DFT results

Within r2SCAN, Mo3Mn3B4 (Amm2, No. 38) is found to have a maximum sphere-projected spin moment of 2.48 μ_B.
ZrTi2AuN (P4/mmm, No. 123) was studied in r2SCAN, where its unscreened plasma energy of the conduction electrons equals 2.80 eV, its lowest principal unscreened plasma frequency equals 2.32 eV, its lowest volume plasmon energy Ep equals 13.79 eV, its solar energy absorption of an opaque layer equals 46 %, its T_vis of a 10 nm film equals 24 % and its spectral extent of optical hyperbolicity equals 0.00 eV.